Computed values

At the optB88-vdW//rev-vdW-DF2 level, the reaction SiClOCH(CH3)2* → SiOCH(CH3)2* + Cl* on Si/Ti-terminated C54-TiSi2(131) (axes a < b < c) (remark: the same calculation in rev-vdW-DF2 missed its lab check; no saddle, and the path may rise further) shows a top of the proposed energy profile, referenced to the adsorbed reactant of 0.02 eV.
According to r2SCAN, C on O's site in HfZrO4 [Pc] (on the O site with 2 Hf + 2 Zr neighbours at a mean 2.19 Å, and after taking an electron on the O site with 2 Hf + 2 Zr neighbours at a mean 2.19 Å, net spin 0 μB at charge +4 and 1 μB at charge +3, in a metastable form at charge +3) (remark: it has rearranged away from the named sites; the carrier changes its orbital on the way; the host also self-traps holes; from an extrapolated curve; such barriers missed their lab check, and real ones can be far lower) has a Marcus activation energy for hole capture by the defect in charge state +3 of 1.13 eV.
At the HSE06 ΔSCF level, a Si atom (bonded to 3 N at 1.71 to 1.75 Å; 1.8 Å from the defect's centre; 1.6 Å into the amorphous Si3N4 from the interface at the metal face (0001) of Al0.25Ga0.75N) at an N vacancy (charge +1; 1.2 Å into the amorphous Si3N4 from the interface at the metal face (0001) of Al0.25Ga0.75N) in a stack of Si3N4/Al0.25Ga0.75N (polar faces) (remark: atoms' shifts narrowly missed their lab check; one small model of the interface; the frozen core made Si's shifts 12% too large in test molecules) shows a Si 2p core-electron binding energy shift (ΔCEBE), zeroed at the interior average of the amorphous Si3N4 film without the defect of 0.03 eV.
According to PBE0-D3(BJ)//ωB97X-D3(BJ), AlH(CH3)2 + GeH4 → AlH2(CH3) + GeH3CH3 (gas-phase ligand exchange) (remark: not checked against measurements) has a ΔrH(298 K) of 17.1 kJ/mol.
At the HSE06 level, Nb(Zn) in cubic ordered Mg0.25Zn0.75Se [P-43m, #215] (an ordered alloy) (remark: a charge may not be stable) shows a most positive stable charge of 3 e.
At the r²SCAN + one-dimensional multiphonon theory with HSE06 coupling level, Sn(La) in hexagonal La2O3 (net spin 0 μB at charge -1 and 1 μB at charge -2, in a metastable form at charge -1) (remark: one charge is never the lowest (negative U); one charge would lose its carrier to a band; from an extrapolated curve; such values missed their lab check badly, and real capture can be far faster) shows an electron capture cross-section σn at 300 K via direct multiphonon emission, defect charge q = -1 before capture of 2.4e-22 cm².
At the LAK with a full core hole on r²SCAN geometries level, an O atom (neighbours Ga at 2.00 Å (which has 6 O), Ga at 2.01 Å (5 O), In at 2.09 Å (4 O), In at 2.36 Å (6 O)) in amorphous indium-gallium oxide (1:1 In:Ga) (defect-free, quenched sample 6, 1 eV broadening, energy scale calibrated to ZnO's measured peak) (remark: such values missed their lab check; a learned potential made the glass) shows a X-ray absorption onset E_onset at the O K edge (0.25 Mb criterion) of 531.77 eV, a center of mass of the O K-edge XAS spectrum between 528 and 548 eV of 538.34 eV, an energy position of peak 1 of 3 in the O K-edge X-ray absorption near-edge structure of 534.4 eV, an O K-edge NEXAFS peak energy (2nd peak out of 3) of 537.1 eV and a photon energy at the 3rd of 3 O K-edge absorption maxima of 541.9 eV.
According to r²SCAN with semicore states, an In atom (bonded to 5 O at 2.04 to 2.19 Å) in amorphous In2O3 (defect-free, quenched sample 7) (remark: such values missed their lab check, which had only other elements; a learned potential made the glass) has a QCC C_Q for In-115 of -184 MHz.
According to optB88-vdW//rev-vdW-DF2, atomic Cl coadsorbed with 9.9 preadsorbed AlCl per nm² on Rh(111) (1.01 nm² cell) (remark: the same calculation in rev-vdW-DF2 missed its lab check on clean surfaces; the layer rearranges into a higher form than its reference, and a lower one may exist) has a chemisorption or physisorption energy (negative if bound) of -1.44 eV and a coverage-induced change in adsorption energy from the clean surface (positive if weaker) of 2.08 eV.
At the PBEsol + defect scattering theory level, a V(Ta)-N(i) pair in tetragonal Ta2Si [I4/mcm, #140] (remark: not checked against measurements; spin-orbit coupling would change it) shows a Tr(Δρ0)/(3c) (c → 0) of 73.8 μΩ cm per at.%.
According to r2SCAN, the P63mc phase of AlN incorporating 3.0×10²¹ Ge atoms per cm³ in place of 6.25% of its Al atoms (periodic array of neutral dopants, at the undoped r2SCAN lattice, no spin-orbit coupling) (remark: not checked against measurements; its carriers are neither clearly free nor bound) has a computed mean energy of the in-gap impurity band above the valence band maximum of 4.76 eV, a computed minimum energy E_min of the impurity-derived gap states (vs. VBM) of 3.74 eV, a computed energy above the VBM of the top of the impurity band in the bandgap of 5.33 eV, a filling factor of the impurity band within the energy gap of 50 %, a proportion of the impurity-induced gap states residing on germanium of 36 % and a contribution from the neighbours of Ge to the impurity band in the band gap of 49 %.
According to HSE06+D3(BJ), the H interstitial near the amorphous SiO2/monolayer MoS2 interface (5.1 Å into the amorphous SiO2 from interface 2, bonded to 1 O at charge +1, bonded to 1 Si at charge -1, Fermi level at the VBM of monolayer MoS2, against H2 molecules) (remark: one site in one model; its depth differs with its charge; not checked against measurements) has a formation energy for a defect charge of +1 of -0.21 eV and a formation energy for a defect charge of -1 of 3.58 eV.